Calculated properties

[LDA] Ir3Ta in Pmmn, No. 59 (remark: doubtful: it includes the strain energy of another functional's geometry): formation energy from the elements = -0.59 eV/atom
[r2SCAN] Al2CuCo in I4/mmm, No. 139: formation energy from the elements = -0.37 eV/atom
[PBEsol] PtTiGe in P-43m, No. 215: formation energy from the elements = -0.58 eV/atom
[PET-OMat-S (machine-learned potential)] SnCoCuAu in Ama2, No. 40: formation energy from the elements = 0.06 eV/atom
[r2SCAN+D3(BJ)] Mo3WS4Se2Te2 in P3m1, No. 156, ordering with P3m1 symmetry, 4% of pairs unlike: formation energy from the elements = -0.72 eV/atom
[r2SCAN] YInSe2 in Cccm, No. 66: formation energy from the elements = -1.24 eV/atom
[MS-B86bl] MnBiO3 in R3m, No. 160 (remark: doubtful: it includes the strain energy of another functional's geometry): formation energy from the elements = -1.33 eV/atom
[HSE06] Co3FeSc2 in R-3m, No. 166: formation energy from the elements = -0.29 eV/atom
[MACE-MPA-0 (machine-learned potential)] FeSi2 in P4/mmm: formation energy from the elements = -0.39 eV/atom; vs experimental value: formation enthalpy = -77.8 kJ/mol (tetragonal)
[PBEsol] Hg2SnPbSe4 in R3m, No. 160: formation energy from the elements = -0.30 eV/atom
[HSE06] ZrW4Se10 in P-3m1 (remark: doubtful: it includes the strain energy of another functional's geometry): formation energy from the elements = -0.47 eV/atom
[LDA] Li2Lu2Pd2PbSi in R3m (remark: doubtful: it includes the strain energy of another functional's geometry): formation energy from the elements = -0.69 eV/atom